Simulation summary

compound & symmetry & functional & result \\
\hline
Pu2BrCl4 & R-3m, No. 166 & r2SCAN+U & Pu magnetic moment 5.20 μ_B; Br magnetic moment -0.03 μ_B \\
BiMnRuO6 & P42nm & r2SCAN+U & Bi magnetic moment 0.04 μ_B; Mn magnetic moment 3.36 μ_B; Ru magnetic moment -1.10 μ_B \\
Sr12MgAg5 & Immm, No. 71 & r²SCAN & Mg magnetic moment 0.19 μ_B \\
RbCu2CrS4 & Ama2, No. 40 & r²SCAN & Cr magnetic moment 1.31 μ_B \\
Sc2NiGeSi & C2/m, No. 12 & r²SCAN & Ni magnetic moment 0.04 μ_B \\
Sr2LaZn & P4mm, No. 99 & r²SCAN & La magnetic moment 0.24 μ_B \\
Co5Ni2Pt & Pmmn, No. 59 & r²SCAN & Ni magnetic moment 0.79 μ_B; Pt magnetic moment 0.40 μ_B \\
VO2Te & C2/m, No. 12 & r2SCAN+U & V magnetic moment 1.81 μ_B \\